Simulation summary

- Zn2CuSr2P3 (space group P6_3/mmc, No. 194): r²SCAN shear modulus 49.1 GPa, Young's modulus 120 GPa, Poisson ratio 0.22, density 4.67 g/cm³, hydrostatic bulk modulus 70.7 GPa, universal anisotropy index 0.16
- Pd4Ca2As3P (space group P-4m2, No. 115): r²SCAN shear modulus 21.0 GPa, Young's modulus 59.0 GPa, Poisson ratio 0.41, density 6.76 g/cm³, hydrostatic bulk modulus 103 GPa, universal anisotropy index 0.13
- Cu8Sb (space group I4/mmm, No. 139): r²SCAN shear modulus 40.8 GPa, Young's modulus 112 GPa, Poisson ratio 0.37, density 9.16 g/cm³, hydrostatic bulk modulus 141 GPa, universal anisotropy index 1.7
- Y5Mg4In (space group P4/mmm): r²SCAN shear modulus 30.3 GPa, Young's modulus 74.9 GPa, Poisson ratio 0.24, density 3.98 g/cm³, hydrostatic bulk modulus 47.4 GPa, universal anisotropy index 2.1
- Cr2Tl2O7 (space group P-1, No. 2): r²SCAN shear modulus 8.0 GPa, Young's modulus 21.4 GPa, Poisson ratio 0.34, density 5.62 g/cm³, hydrostatic bulk modulus 19.5 GPa, universal anisotropy index 3.5 [observed: density = 5.5 g/cm³]
- Ti4NbCo (space group P4/mmm): r²SCAN shear modulus 42.1 GPa, Young's modulus 114 GPa, Poisson ratio 0.36, density 5.92 g/cm³, hydrostatic bulk modulus 133 GPa, universal anisotropy index 1.4
- C5H8N4O4 (space group Cc, No. 9): r2SCAN+rVV10 shear modulus 7.4 GPa, Young's modulus 19.8 GPa, Poisson ratio 0.34, density 1.67 g/cm³, hydrostatic bulk modulus 19.5 GPa, universal anisotropy index 3.2
- C5H4O2N2 (space group P2_1/m, No. 11): r2SCAN+rVV10 shear modulus 12.1 GPa, Young's modulus 30.6 GPa, Poisson ratio 0.27, density 1.69 g/cm³, hydrostatic bulk modulus 15.9 GPa, universal anisotropy index 14
- Ru2MnV5 (space group I4/mmm, No. 139): r²SCAN shear modulus 101 GPa, Young's modulus 245 GPa, Poisson ratio 0.22, density 8.20 g/cm³, hydrostatic bulk modulus 145 GPa, universal anisotropy index 0.40
- TiFeCoGe (space group F-43m): r²SCAN shear modulus 108 GPa, Young's modulus 271 GPa, Poisson ratio 0.25, density 7.98 g/cm³, hydrostatic bulk modulus 183 GPa, universal anisotropy index 0.16
- Pd8Sc2As (space group P4/mmm, No. 123): r²SCAN shear modulus 64.2 GPa, Young's modulus 170 GPa, Poisson ratio 0.32, density 9.67 g/cm³, hydrostatic bulk modulus 161 GPa, universal anisotropy index 0.23
- BeIr5Mg2B2 (space group P4/mbm, No. 127): r²SCAN shear modulus 115 GPa, Young's modulus 297 GPa, Poisson ratio 0.29, density 14.1 g/cm³, hydrostatic bulk modulus 239 GPa, universal anisotropy index 0.29
- V5W3O20 (space group P1): r2SCAN+U shear modulus 52.4 GPa, Young's modulus 137 GPa, Poisson ratio 0.31, density 5.27 g/cm³, hydrostatic bulk modulus 113 GPa, universal anisotropy index 0.72 [observed: V5W3O20 (monoclinic, R-Nb2O5 type, C2/m): density = 5.21 g/cm³ (X-ray density)]
- La4AsTeSe2 (space group P2/m): r2SCAN+rVV10 shear modulus 37.0 GPa, Young's modulus 94.3 GPa, Poisson ratio 0.27, density 6.37 g/cm³, hydrostatic bulk modulus 69.6 GPa, universal anisotropy index 2.2
- AlInZn3Se6 (space group R3, No. 146): r2SCAN+rVV10 shear modulus 24.4 GPa, Young's modulus 62.5 GPa, Poisson ratio 0.28, density 5.04 g/cm³, hydrostatic bulk modulus 47.2 GPa, universal anisotropy index 0.25
- Zr2GaTe4 (space group C2/m, No. 12): r2SCAN+rVV10 shear modulus 20.1 GPa, Young's modulus 48.8 GPa, Poisson ratio 0.22, density 5.91 g/cm³, hydrostatic bulk modulus 26.7 GPa, universal anisotropy index 0.62
- Zn8Pt4Ca (space group I4/mmm, No. 139): r²SCAN shear modulus 47.0 GPa, Young's modulus 125 GPa, Poisson ratio 0.33, density 10.8 g/cm³, hydrostatic bulk modulus 125 GPa, universal anisotropy index 1.5
- Y2NiGe4 (space group Amm2): r²SCAN shear modulus 54.8 GPa, Young's modulus 137 GPa, Poisson ratio 0.25, density 6.49 g/cm³, hydrostatic bulk modulus 90.3 GPa, universal anisotropy index 0.24
- Ti8CoNi3 (space group P4/mmm): r²SCAN shear modulus 68.5 GPa, Young's modulus 178 GPa, Poisson ratio 0.30, density 5.93 g/cm³, hydrostatic bulk modulus 149 GPa, universal anisotropy index 0.26
- Bi4Th3 (space group I-43d, No. 220): r2SCAN+rVV10 shear modulus 41.2 GPa, Young's modulus 105 GPa, Poisson ratio 0.27, density 11.4 g/cm³, hydrostatic bulk modulus 76.9 GPa, universal anisotropy index 0.07
- Na3P3O6N3H3·H2O (space group C2, No. 5): r²SCAN shear modulus 21.5 GPa, Young's modulus 54.7 GPa, Poisson ratio 0.27, density 2.40 g/cm³, hydrostatic bulk modulus 40.2 GPa, universal anisotropy index 0.24
- BaF2 (space group P-62m): r²SCAN shear modulus 27.5 GPa, Young's modulus 72.7 GPa, Poisson ratio 0.32, density 5.46 g/cm³, hydrostatic bulk modulus 68.3 GPa, universal anisotropy index 0.02 [observed: BaF2 (Fm-3m): Young's modulus = 65 GPa; BaF2 (cubic, Fm-3m): Poisson's ratio = 0.31 (polycrystal, 293 K), bulk modulus = 57 GPa (polycrystal, 293 K); BaF2 (frankdicksonite, Fm-3m): shear modulus = 25.1 GPa (298 K); BaF2 (phase not stated): density = 4.89 g/cm³ (cubic)]
- AuSeO3Cl (space group P-1, No. 2): r2SCAN+rVV10 shear modulus 11.0 GPa, Young's modulus 29.0 GPa, Poisson ratio 0.32, density 5.67 g/cm³, hydrostatic bulk modulus 21.6 GPa, universal anisotropy index 3.1
- SiS2-type BeCl2: r2SCAN+rVV10 shear modulus 8.2 GPa, Young's modulus 20.5 GPa, Poisson ratio 0.25, density 2.04 g/cm³, hydrostatic bulk modulus 11.2 GPa, universal anisotropy index 3.8 [observed: density = 1.9 g/cm³ (orthorhombic)]
- PdMgSr3O6 (space group R-3c, No. 167): r²SCAN shear modulus 68.5 GPa, Young's modulus 172 GPa, Poisson ratio 0.26, density 5.51 g/cm³, hydrostatic bulk modulus 118 GPa, universal anisotropy index 0.18
- WYB3 (space group P2_1/m, No. 11): r²SCAN shear modulus 171 GPa, Young's modulus 406 GPa, Poisson ratio 0.19, density 8.85 g/cm³, hydrostatic bulk modulus 218 GPa, universal anisotropy index 0.15
- Sr2MgZn2Sn2P4O16 (space group P1, No. 1): r²SCAN shear modulus 27.1 GPa, Young's modulus 68.2 GPa, Poisson ratio 0.26, density 4.02 g/cm³, hydrostatic bulk modulus 46.2 GPa, universal anisotropy index 0.41
- Rh4ZrHfMg2 (space group P4/mmm, No. 123): r²SCAN shear modulus 74.8 GPa, Young's modulus 195 GPa, Poisson ratio 0.31, density 9.48 g/cm³, hydrostatic bulk modulus 167 GPa, universal anisotropy index 0.00
- Al4Ta2Zr (space group I4/mmm, No. 139): r²SCAN shear modulus 100 GPa, Young's modulus 244 GPa, Poisson ratio 0.22, density 7.64 g/cm³, hydrostatic bulk modulus 145 GPa, universal anisotropy index 0.21
- SnP2O7 (space group Pa-3, No. 205): r²SCAN shear modulus 23.9 GPa, Young's modulus 67.1 GPa, Poisson ratio 0.40, density 3.43 g/cm³, hydrostatic bulk modulus 117 GPa, universal anisotropy index 9.3
- MnNi3Mg3O8 (space group R-3m, No. 166): r2SCAN+U shear modulus 104 GPa, Young's modulus 259 GPa, Poisson ratio 0.24, density 4.92 g/cm³, hydrostatic bulk modulus 167 GPa, universal anisotropy index 0.01
- CuBa2O2F (space group R-3m, No. 166): r²SCAN shear modulus 14.0 GPa, Young's modulus 38.3 GPa, Poisson ratio 0.37, density 5.01 g/cm³, hydrostatic bulk modulus 45.5 GPa, universal anisotropy index 0.40